Calculated properties

At the DFT-PBEsol level, a single H adatom on Rh(111) shows an adatom–Rh bond length (shortest) at the lowest-barrier diffusion transition state of 1.75 Å, a height above the topmost atom of the clean surface at the saddle point of the lowest-barrier hop of 1.13 Å, a net Bader charge at the saddle point of the lowest-energy hopping path of -0.11 e and a size of the adatom's Hirshfeld spin moment at the activated state of the easiest hop of 0.00 μB.